| compound | space group | case | theory | remark | formation enthalpy [eV per atom] | measured |
|---|---|---|---|---|---|---|
| Hf2RuPdAs2 | No. 122 | - | DFT-PBEsol | - | -0.76 | - |
| Cd3Sn4S3Se4 | No. 160 | - | DFT-r2SCAN | - | -0.51 | - |
| PtRuGeSi | No. 6 | - | DFT-PBEsol | - | -0.57 | - |
| RaMgAsH | No. 156 | - | DFT-HSE06 | - | -0.86 | - |
| Ni2CoAl3 | No. 65 | - | SevenNet-0 (machine-learned potential) | - | -0.67 | - |
| Hf2Se | No. 194 | - | optPBE-vdW | - | -0.81 | - |
| Pd3Co2 | No. 65 | - | PET-OMat-S (machine-learned potential) | - | 0.02 | - |
| Pb6SiGeO2 | P4/mmm | - | DFT (LDA) | - | -0.26 | - |
| TaMnIrRh | No. 119 | - | TM | doubtful: it includes the strain energy of another functional's geometry | -0.44 | - |
| Eu2PtCuAl4 | No. 38 | - | DFT-PBEsol | - | -0.63 | - |
| SnO | No. 31 | - | RPA@r2SCAN | doubtful: it includes the strain energy of another functional's geometry | -1.30 | SnO (tetragonal, P4/nmm): formation enthalpy = -286 kJ/mol |
| NaBaPbNbO6 | No. 216 | - | DFT-HSE06 | - | -2.17 | - |
| InB2 | No. 191 | - | DFT-PBEsol | - | 0.52 | - |
| Nb5VCoAu | No. 25 | - | DFT-HSE06 | doubtful: it includes the strain energy of another functional's geometry | 0.05 | - |
| MoFe4Au | No. 216 | - | DFT-PBEsol | doubtful | 0.02 | - |
| Zr5Rh4Co | P4/mmm | - | DFT-PBEsol | - | -0.66 | - |
| Pb3Cd3S2Se4 | No. 164 | - | PET-OMat-S (machine-learned potential) | - | -0.51 | - |
| H2Pb2O3 | P-3m1 | - | rev-vdW-DF2 | - | -1.04 | - |
| Rh5Ag | Cmmm | - | DFT-PBEsol | - | 0.19 | - |
| W2ReS3Se3 | No. 8 | - | HSE06+D3(BJ) | doubtful: it includes the strain energy of another functional's geometry | -0.61 | - |
| HfTiSnS6 | No. 148 | R-3 ordering, 0% unlike pairs | MACE-MPA-0+D3(BJ) (machine-learned potential) | doubtful: it relaxed to a cell whose proportions differ from the given one's by over 8% | -1.15 | - |
| MoCo2IrSi5 | Cm | - | RPA@r2SCAN | - | -0.31 | - |
| ordered Sn2.5Ge0.5N4 | No. 166 | - | DFT-PBEsol | - | 0.05 | - |
| TiTa2Fe3 | No. 123 | - | DFT (LDA) | - | -0.31 | - |